BaCu2HfS4 in I222; DFT (r2SCAN); VB1–VB2 splitting 1.19 eV
C4H8Cl2GeO2 in C2/c; r²SCAN+rVV10; VB1–VB2 splitting 0.00 eV
Sr2PdTeO6 in C2/m; DFT (r2SCAN); VB1–VB2 splitting 0.34 eV
MgAl2O4 in Cm; DFT (r2SCAN); VB1–VB2 splitting 0.01 eV
RbBa2BiO5 in Immm; DFT (r2SCAN); VB1–VB2 splitting 0.04 eV
RuSe2Br6 in C2/m; r²SCAN+rVV10; VB1–VB2 splitting 0.22 eV
RhPS in Pca21; DFT (r2SCAN); VB1–VB2 splitting 0.00 eV
Cs3O(NO2) in I4cm; DFT (r2SCAN); VB1–VB2 splitting 0.05 eV
CsNaPdH2 in I4mm; DFT (r2SCAN); VB1–VB2 splitting 0.97 eV
C10H20O3S2 in P-1; r²SCAN+rVV10; VB1–VB2 splitting 0.06 eV
NaMgAsO4 in I-4; DFT (r2SCAN); VB1–VB2 splitting 0.00 eV
ordered CuGa0.5Al0.5Se2 in I-4; DFT (r2SCAN); VB1–VB2 splitting 0.04 eV